First-principles data

When LaBiGa2O6 (P4/mmm, tetragonal) (at 9 GPa) is calculated with HSE06@PBE, the calculated band gap Eg is 4.1 eV.
We ran DFT-PBE on Pd5InAs (P4/mmm, tetragonal) (-1% biaxial strain in the (001) plane) and found that its out-of-plane strain ε⊥ for the (001) orientation is 1.022 %.
We ran GFN1-xTB (tight binding) on ordered MoS1.75Se0.25 (P3m1, trigonal) (remark: doubtful: it relaxed to a cell whose proportions differ from the given one's by over 8%) and found that its second-order elastic constant C13 is 11.16 GPa, its second-order elastic constant C33 is 79.04 GPa, its second-order elastic constant C44 is 6.72 GPa and its polycrystalline Poisson's ratio ν (Hill average) is 0.302.
We ran CHGNet 0.3.0 (machine-learned potential) on CdZnSnO4 (Pmc21, orthorhombic) and found that its atomic volume is 13 Å³/atom.
When Sc2GaBiO6 (Cm) is calculated with HSEsol, the calculated band gap Eg is 3.1 eV.
We ran PET-OMat-S (machine-learned potential) on Ti2ReRu (Fm-3m) and found that its atomic volume is 15 Å³/atom.
When GeF2 (Pnma, orthorhombic) is calculated with DFT (LDA) (remark: doubtful), the directionally averaged hole effective mass (harmonic mean) is 7.369 m_0.
We ran DFT (LDA) on Zn3S2Se (Cc, monoclinic) (-0.8% uniaxial strain along [100]) and found that its maximum distance from Zn to its first-shell neighbors is 2.397 Å and its mean lateral strain ε_lat is 0.244 %.